Calculated properties

tetragonal CuMg₄O₅ (I4/mmm), Sb on the Cu site (SbCu), 1 in 5 | MACE-MPA-0 (machine-learned potential) | substitution energy: -0.58 eV
PdYAs, (100) film, about 14 Å thick (on the ordered crystal's own axes), with Sc for the outermost Y | vdW-DF3-opt2 | work function: 3.10 eV
Ti2Rh3Cu (P-3m1), neutral Ti-on-Cu antisite, 36-atom cell, from the pure elements | r²SCAN | formation energy: -0.50 eV
CuPd₂Ca₂, (100) film, about 7 Å thick (on the ordered crystal's own axes), with Ba for the outermost Ca | PBEsol | density of states within about 0.2 eV of the Fermi level: 0.396 states/eV per atom
orthorhombic AlCo₂ (Cmmm) | optB88-vdW | density of states within about 0.2 eV of the Fermi level: 0.989 states/eV per atom | spin polarisation near the Fermi level: -46.96 % | largest spin moment on one atom: 1.613 μB
orthorhombic Cu₂Sr₃Ge₃ (Cmcm), neutral missing Sr atom (VSr) (9-fold site), 32-atom cell | PBEsol (remark: doubtful: it relaxed to a cell whose proportions differ from the given one's by over 8%) | density of states within about 0.4 eV of the Fermi level: 0.484 states/eV per atom
PtSbSe (Pmn21), (010) surface, 20.7 Å film | r2SCAN+SOC | work function: 4.41 eV
WMo2VTe8 (Pmm2), neutral Te vacancy (site 3 of 4), 24-atom cell | rVV10 (remark: doubtful: the cell, or its vacuum, may be too small for this result) | density of states within about 0.4 eV of the Fermi level: 0.386 states/eV per atom | spin polarisation near the Fermi level: 4.60 % | net spin moment of the cell: 1.264 μB | largest spin moment on one atom: 1.327 μB
orthorhombic VRb₂As₂ (Ibam), Bi on the vanadium site (Bi(V)), 1 in 6 | r²SCAN | net spin moment of the cell: 4 μB | largest spin moment on one atom: 1.382 μB
tetragonal AlInZr₂ (P4/mmm) | PET-OMAD-S (machine-learned potential) (remark: without LO-TO splitting) | highest zone-center phonon: 320 cm-1
tetragonal FeSrB (P4/nmm), La on the Sr site (LaSr), 1 in 8 | LDA | density of states within about 0.4 eV of the Fermi level: 0.911 states/eV per atom | spin polarisation near the Fermi level: -24.25 % | net spin moment of the cell: 4.984 μB | largest spin moment on one atom: 0.677 μB
rhombohedral Pd₂Mo (R-3m), (0001) facet, 6.7 Å film | LDA (VWN) | density of states within about 0.2 eV of the Fermi level: 1.102 states/eV per atom
monoclinic SnGe₂Si₄ (C2), B on the Si site (BSi) (site 2 of 8), 1 in 16 | PBEsol | substitution energy: 0.89 eV
trigonal Sn₆CuAu₃Pd₂ (P-3m1), (10-10) facet, 7.2 Å film | HSE06 (remark: doubtful: it includes the strain energy of another functional's geometry) | surface energy: 0.81 J/m2
orthorhombic Cu₈Pd₃NiSi₄ (Immm) | PET-OMat-S (machine-learned potential) | formation energy: -0.21 eV/atom
δ-WN (P-6m2), B substituting for N, 3.7% B | PBEsol | density of states within about 0.4 eV of the Fermi level: 0.471 states/eV per atom
monoclinic Nb₂AlYO₈ (C2) | vdW-DF-cx (remark: doubtful) | electron effective mass: 2.61 m_e
Y8Si5As (I-4) | OFR2 | density of states within about 0.4 eV of the Fermi level: 0.607 states/eV per atom
triclinic ZnSnPb₄Te₆ (P1), neutral missing Pb atom (VPb) (site 2 of 4), 36-atom cell | PBEsol | mean outward shift of the defect site's first shell of neighbours: 0.015 Å | largest shift of a host atom: 0.163 Å
rhombohedral Co₃RhSb₁₂ (R-3), neutral Sb antisite on the Co site (SbCo), 32-atom cell | r²SCAN | mean outward shift of the defect site's first shell of neighbours: 0.311 Å | largest shift of a host atom: 0.351 Å
monoclinic GeSi₇ (P2/c) | r²SCAN | lattice constant a: 7.733 Å | lattice constant b: 5.469 Å | lattice constant c: 8.646 Å
InGa2TeSe2 (Cm) | HSE12s | calculated smallest direct gap: 1.299 eV | hole mass (harmonic mean over directions): 0.288 m_e
trigonal Sn₄Ge₂STe₅ (P3m1), neutral missing Sn atom (VSn) (site 1 of 4), 36-atom cell | HSE06 | calculated widest gap near the Fermi level: 0.600 eV | calculated gap between filled and empty levels: 0.000 eV
monoclinic RuPS (P2₁/c), (1 0 0) facet, 16.0 Å film | HSE06 | calculated smallest direct gap: 1.147 eV
NaLiNb2Se4 (P-3m1), neutral Nb vacancy, 32-atom cell | r²SCAN | mean outward shift of the defect site's first shell of neighbours: 0.008 Å | largest shift of a host atom: 0.155 Å
tetragonal SnRu₂La₂Si (P4mm) | HSE06 | calculated band gap: 0.00 eV
GaAl5 (P-3m1) | r²SCAN | density of states within about 0.4 eV of the Fermi level: 0.381 states/eV per atom
Ba3Mg2As4 (C2/m), Rb substituting for Ba (6-fold site), 1 in 12 | PBEsol | substitution energy: 1.79 eV
B20 CoGe | r²SCAN | volume: 12.0 Å³/atom
rhombohedral Al₃In₂N₅ (R3m), neutral missing Al atom (VAl) (site 2 of 3), 40-atom cell | r²SCAN | mean outward shift of the defect site's first shell of neighbours: 0.230 Å | largest shift of a host atom: 0.292 Å
rhombohedral WSiC₂ (R3m), (11-20) facet, 9.3 Å film | PBEsol | calculated band gap: 0.00 eV
tetragonal InAu₆ (P4/mmm), Mg on the In site (MgIn), 1 in 4 | PBEsol (remark: doubtful: the k-mesh, or the interpolation on it, may be too coarse) | density of states within about 0.4 eV of the Fermi level: 0.307 states/eV per atom